Within harmonic transition-state theory on optB88-vdW//rev-vdW-DF2, the loss of one O atom from adsorbed MoOCl to the Mo(110) surface, leaving MoCl* and O*, at an oxygen precoverage of 10.7 atoms per nm² (A = 1.12 nm²) (remark: the same calculation in rev-vdW-DF2 missed its lab check on clean surfaces' barriers; the layer rearranges into a higher form than its reference, and a lower one may exist; the layer has a lower arrangement that the search missed; the barrier may be too high, as the path starts above the reactants' lowest state; the saddle has no imaginary mode on a rigid slab; may be too fast, as any rise to the separated fragments isn't counted) is found to have a log₁₀ of the forward rate constant kf (s⁻¹) at 200 °C of 1.6, a log₁₀ of the forward rate constant kf (s⁻¹) at 300 °C of 3.7 and a log₁₀ of the forward rate constant kf (s⁻¹) at 400 °C of 5.1. the reaction Ir(chd)* → Ir* + chd* on Ir(211) (chd: 1,3-cyclohexadiene) was studied in harmonic transition-state theory on optB88-vdW//rev-vdW-DF2 (remark: the same calculation in rev-vdW-DF2 missed its lab check on barriers; the barrier may be far too high, as the path may not begin at the reactant's lowest pose; DFT didn't follow the whole path), where its log₁₀ of the forward rate constant kf (s⁻¹) at 200 °C equals 4.7, its log₁₀ of the forward rate constant kf (s⁻¹) at 300 °C equals 6.3, its log₁₀ of the forward rate constant kf (s⁻¹) at 400 °C equals 7.4 and its log10(k_rev/s⁻¹) at 300 °C, per site at unit coverages equals 5.5. the reaction SiH4* → SiH3* + H* on Ru(0001) precovered with 7.9 O per nm² (1.02 nm² cell) was studied in harmonic transition-state theory on optB88-vdW//rev-vdW-DF2 (remark: the same calculation in rev-vdW-DF2 missed its lab check on clean surfaces' barriers; it may split as it lands), where its log₁₀ of the forward rate constant kf (s⁻¹) at 200 °C equals 13.0, its log₁₀ of the forward rate constant kf (s⁻¹) at 300 °C equals 13.1 and its log₁₀ of the forward rate constant kf (s⁻¹) at 400 °C equals 13.1. Rh(PF3)2* → Rh(PF3)* + PF3* on Rh(211) was studied in harmonic transition-state theory on optB88-vdW//rev-vdW-DF2 (remark: the same calculation in rev-vdW-DF2 missed its lab check on barriers; the saddle is mainly another motion than the bond's breaking), where its log₁₀ of the forward rate constant kf (s⁻¹) at 200 °C equals 11.3, its log₁₀ of the forward rate constant kf (s⁻¹) at 300 °C equals 11.5, its log₁₀ of the forward rate constant kf (s⁻¹) at 400 °C equals 11.6 and its log10(k_rev/s⁻¹) at 300 °C, per site at unit coverages equals 10.2.